Computed values

crystal	space group	case	functional	result
RaS2	C2/c, monoclinic	As atom occupying a S lattice site, site fraction 1/16	r2SCAN+rVV10	calculated occupied-unoccupied gap 0.491 eV
Rb4Au2SbBi	Amm2, orthorhombic	Mn atom occupying an Au lattice site, site fraction 1/8	RS-DDH	calculated occupied-unoccupied gap 0.701 eV; total magnetic moment per cell 4 Bohr magnetons; largest single-site spin moment (m_max) 4.257 Bohr magnetons